Calculations on the (100) face of AgDyTe<sub>2</sub> (P-42<sub>1</sub>m) (3.5 Å film) with PBEsol+SOC yield a magnetic moment of 1.17 μB per atom.
Calculations on Ca2CrNbO6 (P21/c) with DFT (r2SCAN) (remark: not the ground state) yield a magnetic moment of 0.30 μB per atom.
With DFT (PBEsol), we obtain for the (0001) face of Cu<sub>3</sub>Pd<sub>3</sub>Cr (P6<sub>3</sub>/m) (11.0 Å film) (remark: not the ground state) a magnetic moment of 0.55 μB per atom.
With DFT (PBEsol), we obtain for the (110) surface of Co3Ga2 (P4/mmm) (5.9 Å film) a magnetic moment of 0.51 μB per atom.